DFT results

1. shorted metal-ferroelectric-metal structure of Pca2_1 Hf₀.₅Zr₀.₅O₂(001) with W(110) as top and bottom electrodes, 8 cation planes thick, ordered alloy, bcc W strained to fit the film, single domain, polarization counted from cubic fluorite, with Ga in place of all the outermost cations and 1/2 O removed for each outermost cation at its top interface, polarized away from the top interface: LDA on r2SCAN+rVV10 geometries (remark: the same calculation in HSE06 missed its lab check; an interface reacted) φBn at the interface where P points from the electrode into the film 2.50 eV, electron Schottky barrier height with polarization pointing toward the interface 1.68 eV, hole Schottky barrier height with polarization pointing away from the interface 1.49 eV, hole Schottky barrier height with polarization pointing toward the interface 2.31 eV
2. wurtzite-phase ZnO(0001) film with top and bottom MoSi₂(110) electrodes shorted together, t = 8 cation planes, tetragonal MoSi₂ electrodes strained to the film, ideal abrupt interfaces, single-domain: PBEsol on r2SCAN+rVV10 geometries (remark: the same calculation in HSE06 missed its lab check; the electrode is strained by up to 5.6%; carriers spilled into the film in r2SCAN+rVV10, so barriers and fields reflect a pinned band edge, not the interface) φBn at the interface where P points from the electrode into the film -0.81 eV, electron Schottky barrier height with polarization pointing toward the interface -0.11 eV, hole Schottky barrier height with polarization pointing away from the interface 1.52 eV, hole Schottky barrier height with polarization pointing toward the interface 0.82 eV
3. shorted metal-ferroelectric-metal structure of Pca2_1 HfO₂(001) with W(110) as top and bottom electrodes, 8 cation planes thick, bcc W strained to fit the film, abrupt single-domain model, polarization counted from cubic fluorite, with 1/2 O removed for each outermost cation at its top interface, polarized away from the top interface: TASK on r2SCAN+rVV10 geometries (remark: the same calculation in HSE06 missed its lab check) φBn at the interface where P points from the electrode into the film 2.31 eV, electron Schottky barrier height with polarization pointing toward the interface 2.91 eV, hole Schottky barrier height with polarization pointing away from the interface 3.55 eV, hole Schottky barrier height with polarization pointing toward the interface 2.96 eV